Calculated properties

AlN(10-10), with one OH on each top Al and one H on each top N, etch step *Al + *NH + HF(g) + HF(g) → *Al-F + *NH-H + HF(g) (HF splitting its H-F bond over Al and NH, with a second HF as the proton's relay), 0.93 nm² cell by r2SCAN+rVV10 (remark: other bonds change too; the saddle covers only a later part of the step; the surface is metastable, as it has a lower form) → Al-F distance at the transition state (a bond that the reaction forms) 2.61 Å, F-H distance at the transition state (a bond that the reaction forms) 1.12 Å, N-H distance at the transition state (a bond that the reaction forms) 1.02 Å, F-H distance at the transition state (a bond that the reaction breaks, shorter of two) 1.17 Å, F-H distance at the transition state (a bond that the reaction breaks, longer of two) 1.97 Å
bare amorphous Al2O3, etch step *AlF + HF(g) → *AlF-F + H (on 1 O) (HF splitting its H-F bond; once the site has reacted with 1 HF), at a site with one Al that starts bonded to F at 1.66, O at 1.71, O at 1.79 and O at 1.83 Å, 1.11 nm² cell by r2SCAN+rVV10 (remark: one patch of a glass that a learned potential made) → Al-F distance at the transition state (a bond that the reaction forms) 2.25 Å, F-H distance at the transition state (a bond that the reaction breaks) 1.10 Å, lower bound on the transition state's imaginary frequency 252 cm-1